First-principles data

Q: What does r²SCAN give for Au<sub>6</sub>Sn<sub>2</sub>BiSb<sub>3</sub> (Amm2)?
A: The formation energy is -0.03 eV per atom.